Calculated properties

[r2SCAN+rVV10] GaAs(111)B-2×2 free of foreign adsorbates, reaction PH2C(CH3)3(g) → PHC(CH3)3* + H* (dissociative adsorption) at two atoms of one trimer (bare As and bare As), surface cell area 1.66 nm²: d(P–As) at the TS (bond formed) = 2.67 Å, d(H–As) at the TS (bond formed) = 1.56 Å, R(P-H) in the transition-state geometry, bond broken = 2.41 Å, lower limit of the transition-state imaginary frequency = 460 cm^-1